First-principles data

[HSE06] tetragonal NaBe4P3 (P4/mmm): calculated band gap = 1.05 eV
[r²SCAN+rVV10] monoclinic Na2MgSe2 (P2_1/c): calculated band gap = 2.79 eV
[HSE06] AcTaO4 (P2/c): calculated band gap = 5.57 eV
[HSE06] cubic BaBeF4 (F-43m): calculated band gap = 8.01 eV
[HSE06] cubic perovskite CsGeCl3: calculated band gap = 1.26 eV
[HSE06] hexagonal BaBeSi (P6_3/mmc): calculated band gap = 0.00 eV
[HSE06] orthorhombic SrCaNCl (Imma): calculated band gap = 2.45 eV
[r2SCAN] PbBi2TiO6 (Cmc21): calculated band gap = 2.96 eV
[HSE06] triclinic PbPt2I6 (P-1): calculated band gap = 1.52 eV
[HSE06] orthorhombic MgBeO2 (Pna2_1): calculated band gap = 6.56 eV
[GW (G0W0 from r²SCAN)] NaBiO2 (C2/c), start: r²SCAN: calculated band gap = 2.51 eV
[HSE06] tetragonal RaCd2As2 (I4/mmm): calculated band gap = 0.50 eV
[HSE06] rhombohedral Na2RuSbO6 (R-3): calculated band gap = 2.36 eV
[HSE06] CaPbBr4 (C2/m): calculated band gap = 3.96 eV
[GW (G0W0 from r²SCAN)] rhombohedral Ca3YSb3 (R3c), start: r²SCAN: calculated band gap = 0.90 eV
[r2SCAN] trigonal VMo4AlC4 (P3m1): calculated band gap = 0.00 eV
[HSEsol] triclinic AgZnSi3P5 (P1): calculated band gap = 1.66 eV
[PBE] monoclinic Sr7Se2Cl10 (C2/m): calculated band gap = 3.76 eV
[r2SCAN] cubic Pt3Au (Pm-3m): calculated band gap = 0.00 eV
[r2SCAN] BeAlB2 (R3m): calculated band gap = 0.00 eV
[r2SCAN] orthorhombic Hf2Nb7B2C9 (Cmmm): calculated band gap = 0.00 eV
[r²SCAN+rVV10] monoclinic ThHfTe5 (P2_1/m): calculated band gap = 0.65 eV
[r2SCAN] monoclinic Na7NbSiSe8 (P2_1): calculated band gap = 2.06 eV
[r²SCAN+D4] hexagonal HgTe (P6_3/mmc): calculated band gap = 0.00 eV; vs experimental value: HgTe (F-43m): band gap 0.0 eV (300 K)